Calculated properties

diamond cubic Si (space group Fd-3m), Re on Si's site, charge 0, spin 1/2, about D2d symmetry / r2SCAN on HSE06 geometries (remark: a mean over unlike nuclei or directions) / N↑ − N↓ summed over all Re atoms 0.78 electrons / N↑ − N↓ summed over all Si atoms 0.22 electrons